Compound, Space group, Theory, Result
Ba2InBi4, I4/mmm, r2SCAN+rVV10, "abs. cross section per particle volume (small sphere in water, 400–700 nm) 24 μm²/μm³; abs. cross section per particle volume (small sphere in water, 700–1350 nm) 3.5 μm²/μm³"
K3TbGe3O8(OH)2, Pnma, r2SCAN shifted to the HSE06 gap, a-axis refractive index at 589 nm 1.67; refractive index n along [010] at λ = 589 nm 1.63; RI at 589 nm (along c) 1.65
tetragonal YCoP, "I41md, #109", DFT-r2SCAN, average atomic basin volume of yttrium from Bader analysis 14.4 Å^3; average atomic basin volume of cobalt from Bader analysis 15.4 Å^3; average atomic basin volume of phosphorus from Bader analysis 20.4 Å^3
triclinic ZnMo2O4, "P1, #1", r2SCAN+U, modulus of elasticity in shear 46.5 GPa; modulus of elasticity 127 GPa; Poisson's ratio ν 0.37; density ρ 6.40 g/cm³; hydrostatic bulk modulus 158 GPa; Ranganathan–Ostoja-Starzewski anisotropy index 0.13
orthorhombic Sr2Au5Sn3, "Ibam, #72", DFT-r2SCAN, average atomic basin volume of strontium from Bader analysis 20.1 Å^3; average atomic basin volume of gold from Bader analysis 27.2 Å^3; average atomic basin volume of tin from Bader analysis 23.0 Å^3
LiSr2PuO6, P21/c, r2SCAN+U, ΔHf -2.81 eV atom⁻¹
EuBiVO5, P-1, DFT-HSE06, calculated VBM–CBM gap 0.89 eV
orthorhombic V7C3, "Pnma, #62", DFT-r2SCAN, ρλ along the worst axis 25.7 ×10⁻¹⁶ Ω m²